Simulation summary

Crystal & Symmetry & Case & measured & Method & Remark & Result \\
\hline
orthorhombic C₄H₆O₂N₄ & Cmcm, no. 63 & - & - & r2SCAN+rVV10 & - & shear modulus 9 GPa; Young's modulus 23 GPa \\
monoclinic CsGaH₃ & C2/m, no. 12 & (111̄) facet & - & DFT-r2SCAN & perhaps lowered by a distortion & surface energy 0.12 J/m2 \\
ilmenite CdSnO₃ & R3̄, no. 148 & - & band gap 3.07 eV (ilmenite) & DFT-HSE06 & - & computed band gap 2.84 eV \\
Ta44MnB90 & C2/m & - & - & DFT-r2SCAN & - & density 12.15 g/cm³; energy above competing phases 64 meV/atom; cohesive energy 7.42 eV/atom; states at Fermi level 0.30 per eV per atom \\
orthorhombic Ho₈Cr₇WO₃₂ & I222, no. 23 & - & - & r2SCAN+U & - & energy of formation -2.85 eV/atom \\
tetragonal LaMgSn₂ & I4̄2m, no. 121 & - & - & DFT-r2SCAN & - & volume 27.5 Å³/atom \\
monoclinic SmAgZnP₂ & P2/m, no. 10 & - & - & DFT-HSE06 & - & volume 19.9 Å³/atom \\
Gd3MgO & Pm-3m & - & - & r2SCAN+rVV10 & - & density 7.37 g/cm³; energy above competing phases 21 meV/atom; cohesive energy 4.78 eV/atom; states at Fermi level 0.70 per eV per atom \\
tetragonal Ru₂SiB₂ & I4/mmm, no. 139 & (101) facet & - & DFT-r2SCAN & - & surface energy 2.27 J/m2 \\
SrAu4Cd2 & I4/mmm & - & - & DFT-r2SCAN & - & volume 21.1 Å³/atom \\
hexagonal Nb₃VS₆ & P6₃22, no. 182 & - & - & r2SCAN+rVV10 & - & volume 17.6 Å³/atom \\
rhombohedral CdGaSbSe & R3m, no. 160 & (112̄0) facet, against: Si & - & band alignment (HSE06, as a correction to r2SCAN+rVV10) & - & barrier for electrons from silicon by HSE06 at the most stable face 0.16 eV; barrier for holes from silicon by HSE06 at the most stable face -0.33 eV; limiting barrier from silicon by HSE06 -0.33 eV \\